Computed values

| formula | symmetry | system | theory | result |
|---|---|---|---|---|
| La3Co2Sn7 | P2/m | Pt-on-Co substitution (Pt_{Co}), 1 in 4 | vdW-DF-cx | average DOS within approximately ±0.4 eV of the Fermi level 0.590 states/eV per atom |
| NbMoN | P4/nmm | (100) facet, 7.7 Å film | HSE06 hybrid DFT | E_vac − E_F 3.73 eV |